DFT results

[r2SCAN meta-GGA] Mg2PdCuGa4 in Amm2: elastic constant (C44) = 31.6 GPa, elastic constant (C55) = 52.6 GPa, elastic constant (C66) = 50.0 GPa
[r2SCAN meta-GGA] Ba2Mg6Al3 in P-62m: plasma frequency = 3.15 eV, rms Fermi velocity = 4.12 ×10⁵ m/s, resistivity times mean free path = 21.7 ×10⁻¹⁶ Ω m², lowest plasma frequency = 2.28 eV, highest plasma frequency = 4.41 eV, resistivity times mean free path along best axis = 11.5 ×10⁻¹⁶ Ω m²